DFT results

| Compound | System | Theory | Remark | ETS − EIS, with the reactants adsorbed separately as the initial state [eV] |
|---|---|---|---|---|
| reaction CH3C(CH)CH2* + O* → CH3C(CH)CH* + OH* on the Mo(321) surface | - | rev-vdW-DF2 | this method missed its lab check | 0.98 |
| the reaction CH3C(C)CHC(CH3)CHO* + O* → CH3C(C)CHC(CH3)CO* + OH* on Ru(0001) | - | optB88-vdW//rev-vdW-DF2 | the same calculation in rev-vdW-DF2 missed its lab check; a lower path, on which other bonds change too, may exist | 1.69 |
| step in which adsorbed IrCl(CO)3 and adsorbed AlCl2 react to give adsorbed Ir(CO)3 and adsorbed AlCl3 on Al/Ir-terminated IrAl(110) | - | rev-vdW-DF2 | this method missed its lab check; only an estimate, as no saddle converged | 0.04 |
| the reaction CH3C(O)2CHC(CH2)O* + O* → CH3C(O)2CC(CH2)O* + OH* on Rh(211) | - | RPBE//rev-vdW-DF2 | - | 1.80 |
| N2H4* + F* → NH2NH* + HF* on Ir(111) predosed to 11.6 F per nm² | 1.03 nm² cell | r2SCAN+rVV10//rev-vdW-DF2 | the same calculation in rev-vdW-DF2 missed its lab check on clean surfaces' barriers; a lower minimum lies just before the saddle | 0.66 |
| the reaction WBr* + H* → W* + HBr* on W(110) | - | r2SCAN+rVV10//rev-vdW-DF2 | the same calculation in rev-vdW-DF2 missed its lab check; a lower minimum lies just before the saddle | 2.84 |
| the reaction CH3N(C)CH2* + O* → CH3N(C)CH* + OH* on Ni(111) | - | RPBE//rev-vdW-DF2 | - | 1.31 |